compound & symmetry & case & theory & result \\
\hline
Al₆La₅NdO₁₈ & P321, trigonal & temperature: 300, grain: 20 & HSE06 & lattice thermal conductivity along the most conductive direction at 300 K from the Boltzmann transport equation with HSE06 8.96 W/(m·K); directionally averaged lattice thermal conductivity κL of the isotopically pure crystal at 300 K from the HSE06 phonon BTE 7.52 W/(m·K); four-phonon scattering fraction for heat-carrying phonons at 300 K (BTE, HSE06) 7.6 %; thermal-conductivity-weighted median phonon mean free path at 300 K from HSE06 BTE calculations 3.8 nm; κL along a at 300 K (HSE06, BTE) 6.60 W/(m·K); κph,b (300 K, HSE06 BTE) 6.60 W/(m·K) \\
hexagonal YGaO3 & P63cm & - & HSE06 & calculated minimum vertical gap between the valence and conduction bands 4.76 eV; calculated band-gap energy (incl. SOC) 4.74 eV \\